| Compound | Symmetry | Case | Functional | Remark | log₁₀(N_vac/N_host) for a trapped B fraction of 0.5 at T = 100 °C | log₁₀(N_vac/N_host) for a trapped B fraction of 0.5 at T = 400 °C | log₁₀(N_vac/N_host) for a trapped B fraction of 0.5 at T = 800 °C |
|---|---|---|---|---|---|---|---|
| cobalt monosilicide | P2₁3 | B at a vacancy trap on the Si sublattice | r2SCAN+rVV10 on rescaled r2SCAN geometries | not checked against measurements | -58.3 | -32.9 | -21.2 |
| Ni2Al3 | P-3m1 | B trapped at a vacancy of Ni | r2SCAN+rVV10 on rescaled r2SCAN geometries | not checked against measurements; the lowest interstitial has a host atom off its site, which may take a high barrier to reach; in the undisturbed crystal it would dissolve less, bind to vacancies more strongly and perhaps move faster | -17.8 | -9.7 | -6.0 |
| ditantalum nitride | P3̄1m | B at a vacancy trap on the N sublattice, minimum-energy site among the crystallographically distinct N positions | PBEsol on rescaled r2SCAN geometries | not checked against measurements; the lowest interstitial has a host atom off its site, which may take a high barrier to reach; in the undisturbed crystal it would dissolve less, bind to vacancies more strongly and perhaps move faster | -28.1 | -15.4 | -9.6 |
| dinickel silicide | Pnma | B at a vacancy trap on the Si sublattice | RPBE on rescaled r2SCAN geometries | not checked against measurements | -35.8 | -20.1 | -12.9 |